Calculated properties

At the r2SCAN+rVV10 level, the (001) surface of stannite Ag2CdGeSe4 shows an ionization energy of 5.27 eV.
According to DFT-r2SCAN, the (102) surface of LaAgOSe [P4/nmm] has an ionization energy of 4.25 eV.
According to DFT-r2SCAN, the (100) surface of BaTe3 [P-421m] has an ionization energy of 5.30 eV.
According to DFT-r2SCAN, the (001) surface of ordered Hg0.75Zn0.25Te [I-42m] has an ionization energy of 5.27 eV.
According to DFT-r2SCAN, the (201) surface of CaCd3O4 [Cmmm] has an ionization energy of 4.61 eV.
According to DFT-r2SCAN, the (110) surface of CsBSe3 [P21/c] has an ionization energy of 3.97 eV.
At the DFT-r2SCAN level, the (100) surface of kyawthuite (BiSbO4) [C2/c] shows an ionization energy of 5.63 eV.
According to DFT-r2SCAN, the (001) surface of Sr3Sc2O5Se [P4/mmm] has an ionization energy of 5.92 eV.
At the DFT-r2SCAN level, the (100) surface of Sr5Sn2As6 [Pbam] shows an ionization energy of 2.98 eV.
At the r2SCAN+rVV10 level, the (001) surface of GaAsTe [Pnma] shows an ionization energy of 5.25 eV.
At the r2SCAN+U level, the (100) surface of MgMnSiO4 [Pnma] shows an ionization energy of 4.64 eV.
According to DFT-r2SCAN, the (110) surface of ordered HgSe0.5S0.5 [P-4m2] has an ionization energy of 5.61 eV.
According to DFT-r2SCAN, the (110) surface of LiAgO [I4/mmm] has an ionization energy of 4.49 eV.
At the r2SCAN+rVV10 level, the (100) surface of Cu2HgIn2S5 [C2221] shows an ionization energy of 4.81 eV.
According to DFT (LDA), the (001) surface of BaZrN2 [P4/nmm] has an ionization energy of 2.56 eV.
At the DFT-r2SCAN level, the (001) surface of CuIn2PSe2 [I-4m2] shows an ionization energy of 5.05 eV.
According to DFT-r2SCAN, the (101) surface of CuRhSnS4 [P4122] has an ionization energy of 5.28 eV.
At the DFT-r2SCAN level, the (001) surface of Ag2CdSiTe4 [I-42m] shows an ionization energy of 5.11 eV.
According to r2SCAN+rVV10, the (310) surface of Mg4VO5 [I4/m] has an ionization energy of 1.89 eV.
According to DFT-r2SCAN, the (001) surface of Ruddlesden-Popper Ba2PbO4 has an ionization energy of 4.06 eV.
At the DFT-r2SCAN level, the (110) surface of ordered CdSe0.5S0.5 [I-42d] shows an ionization energy of 6.11 eV.
At the r2SCAN+rVV10 level, the (010) surface of Mg2ZnTe3 [Cc] shows an ionization energy of 5.95 eV.
According to r2SCAN+rVV10, the (100) surface of SnTe [Pnma] has an ionization energy of 4.32 eV.
At the DFT-r2SCAN level, the (110) surface of AgCd2AlO4 [Pmn21] shows an ionization energy of 5.88 eV.